PdInSb (palladium indium antimonide) in No. 156 by GGA-PBEsol => electronic density of states near the Fermi level (within about 0.2 eV) 0.421 states/eV per atom, average Fermi velocity 9.171 10⁵ m/s, direction-averaged Drude plasma frequency 7.276 eV, in-plane Drude plasma frequency 8.016 eV, intraband plasma energy for polarisation parallel to the c axis 5.505 eV, (ρλ)_avg over directions 9.616 10⁻¹⁶ Ω m²
Se1 Si1 Y2 in No. 123 by r2SCAN+SOC => electronic density of states near the Fermi level (within about 0.2 eV) 0.180 states/eV per atom, average Fermi velocity 5.666 10⁵ m/s
ordered HfSe1.5Te0.5 in No. 156, -2.25% [1-100] uniaxial strain by SOGGA => electronic density of states near the Fermi level (within about 0.2 eV) 0.195 states/eV per atom
Hf-Ni compound HfNi4 in No. 87 by GGA-PBEsol => electronic density of states near the Fermi level (within about 0.2 eV) 1.099 states/eV per atom, G_Hill 58.54 GPa, polycrystalline Young's modulus (Hill) 160.0 GPa, elastic constant C11 277.2 GPa, elastic constant C12 144.1 GPa, elastic constant C13 176.6 GPa